First-principles data

Compound & Symmetry & Functional & Remark & Mixing energy relative to Li$_2$La$_2$Ge$_3$ and Li$_2$La$_2$Si$_3$ in the Cmcm structure [meV atom⁻¹] \\
\hline
Li$_2$La$_2$Si$_2$Ge & Cmc2$_1$ & HSE & doubtful: it includes the strain energy of another functional's geometry & 17.98 \\